Cu3Si (Pm-3m), (111) surface, 10.4 Å film by DFT-PBEsol (remark: doubtful) => density of states within about 0.2 eV of the Fermi level 0.369 states/eV per atom
Au1 Sn1, (110)-cut slab, with a thickness of about 15 Å by DFT-PBEsol => work function 4.4 eV
monoclinic Al1 Cs1 Se2 (C2/c) by DFT-PBEsol => static dielectric constant 8
rhombohedral K1 Sc1 Se1 Te1 (R3m), (11-20) slab, film thickness 4.1 Å by PET-OMAD-S+D3(BJ) (machine-learned potential) => surface energy 0.6 J/m2